DFT results

compound, symmetry, system, theory, remark, result
SiGeO4, C2, -, r2SCAN meta-GGA, doubtful: the cell and its end members may not have kept one structure, enthalpy of mixing ΔH_mix from the Ibam end members SiO2 and GeO2 8.753 meV per atom
monoclinic Sr2Ag2In(0 1 0) slab, C2/c, 9.1 Å thick film, PET-MAD-S 1.6 (machine-learned potential), -, surface energy 0.74 J/m²
monoclinic HfVO4(1 0 0) slab, C2/m, 18.1 Å thick film, GGA-PBEsol, -, ionization energy 4.43 eV
CaBi2TiO6, R3, "Zn substituting for Bi (3-fold site), 1 in 6", GGA-PBEsol, "doubtful: the moment doesn't fit the electron count, so bands are partly filled on this k-mesh", total spin moment m_s of the cell 0.875 μB; maximum local spin moment 0.165 μB
monoclinic La3Zn8In3, C2/m, "Ga-on-In substitution (8-fold site), 1/6 substitution", r2SCAN+SOC, -, density of states within about 0.4 eV of the Fermi energy 0.480 states/eV per atom
orthorhombic Zr3AlSe, Cmcm, -, optPBE-vdW, -, ΔE_f -0.66 eV per atom
orthorhombic ordered GaP0.25As0.5Sb0.25, Amm2, -, r2SCAN meta-GGA, -, lattice parameter a 4.053 Å; b-axis length 8.123 Å; unit-cell parameter c 11.46 Å
Ag2In2GeO6, C2/m, "(110) surface, 9.4 Å film", HSE06 hybrid DFT, -, surface energy 1.00 J/m²
hexagonal LaIr(10-10) slab, P63/mmc, 7.7 Å thick film, HSE06 hybrid DFT, doubtful: it includes the strain energy of another functional's geometry, surface energy 0.95 J/m²
triclinic AuSbS2, P-1, "neutral S monovacancy (3-fold site), 32-site supercell", HSE12s, -, calculated maximum bandgap in the neighbourhood of the Fermi energy 1.350 eV; calculated occupied-unoccupied gap 1.350 eV
monoclinic Sc6Se5(1 1 0) slab, C2/m, 10.8 Å thick film, HSE06 hybrid DFT, -, density of states within about 0.2 eV of the Fermi energy 0.416 states/eV per atom
orthorhombic LuHf2In5, Cmmm, -, PET-OMAD-S (machine-learned potential), -, K_0 83 GPa